monoclinic BaSnNbN<sub>3</sub> (C2) was studied in DFT (r2SCAN), where its heat of formation equals -0.89 eV/atom.

Within PBE0, rhombohedral Sr<sub>5</sub>Ca<sub>2</sub>Hf<sub>7</sub>(BO<sub>3</sub>)<sub>14</sub> (R3) is found to have a net magnetic moment μ of 0.00 μB/atom.

orthorhombic W<sub>5</sub>Mo (Cmmm) was studied in DFT (r2SCAN), where its net magnetic moment μ equals 0.00 μB/atom.

Ba2CaMnSe4 (P21/m) was studied in DFT (r2SCAN), where its volumetric mass density equals 4.80 g/cm3, its energy relative to competing phases equals 21 meV per atom and its cohesive energy (E<sub>coh</sub>) equals 4.45 eV/atom.

Within r2SCAN+rVV10, orthorhombic CuCoCr<sub>2</sub>Te<sub>6</sub> (Pmm2) is found to have a volumetric mass density of 6.73 g/cm3, an energy relative to competing phases of 27 meV per atom, a cohesive energy (E<sub>coh</sub>) of 3.47 eV/atom and a density of states at the Fermi level of 0.35 per eV per atom.

monoclinic HgGa<sub>2</sub>S<sub>2</sub> (C2/m) was studied in r2SCAN+rVV10, where its net magnetic moment μ equals 0.00 μB/atom.

A-type gadolinium(III) oxide was studied in DFT (r2SCAN), where its net magnetic moment μ equals 0.00 μB/atom.

tetragonal TcNiSi<sub>2</sub> (P4/mmm) was studied in DFT (r2SCAN), where its net magnetic moment μ equals 0.00 μB/atom.

Within r2SCAN+rVV10, a (0001) slab of rhombohedral NaScTe<sub>2</sub> (R-3m) is found to have a surface energy per unit area of 0.53 J/m².

orthorhombic Tl<sub>5</sub>PbSi<sub>3</sub> (Cmce) was studied in DFT (r2SCAN), where its heat of formation equals 0.04 eV/atom.

Within HSE06, with r2SCAN's spin-orbit correction, tetragonal SrMgAsF (P4/nmm) (light: 450, lifetime: 1, gap: HSE06, bands: semilocal) is found to have a theoretical bandgap of the PV cell absorber of 2.07 eV.

orthorhombic LaMnHfO<sub>5</sub> (Pbam) was studied in r2SCAN+U, where its net magnetic moment μ equals 0.00 μB/atom.